Simulation summary

[r²SCAN+rVV10] amorphous SiO₂ with 4.1 OH/nm², band of the O-H stretch of hydrogen-bonded OH bonded to Si (the lower in wavenumber of 2 such; one mode per cell) at the reacting site before the step O-H* + SiMe3(OMe) → O-SiMe2(OMe)* + CH4, slab model with a cell area of 1.5 nm² (remark: such values missed their lab check in r2SCAN+rVV10; one small patch, and a learned potential made the glass): harmonic frequency = 3513 cm-1, harmonic wavenumber ν̃ of the deuterated analogue (D instead of H) = 2563 cm-1